Computed values

Within HSE06, the (100) surface of CsClF2 (C2/m) (12.5 Å film) is found to have an IP of 7.82 eV.

The (010) surface of Hf4Zr2CN5 (C2/m) (4.8 Å film) was studied in LDA+SOC, where its density of states within about 0.2 eV of the Fermi energy equals 0.546 states/eV per atom.